Calculated properties

compound	system	theory	remark	C_Q(¹⁷O) [MHz]
InGaZnO4 (amorphous, low density, 5.24 g/cm³)	O atom (bonded to 2 Ga and 1 Zn; 3.44 Å from the defect) at an O vacancy holding two H (charge 0; as two H on metals; the missing O was bonded to 1 In, 1 Ga and 1 Zn; nearest metals Ga at 1.7 Å, Zn at 1.8 Å, In at 2.7 Å, Zn at 2.8 Å and In at 3.5 Å)	HSE06 on r2SCAN geometries	such values missed their lab check; a learned potential made the glass	4.86